formula; space group; system; theory; remark; integrated spin magnetization in the atom's Voronoi volume [electrons]; integrated s spin density inside the atomic PAW sphere [electrons]; site-projected net spin of p character (PAW sphere) [electrons]
diamond-cubic germanium; Fd3̄m; substitutional cadmium, at the measured lattice, charge -1, spin 1/2, about Cs symmetry, nucleus: Ge with 4 Ge at 2.43 to 2.46 Å, 6.28 Å from the atom with the most spin; HSE06; "probably depends on the cell's size; sensitive to the k-mesh"; 0.015; 0.001; 0.009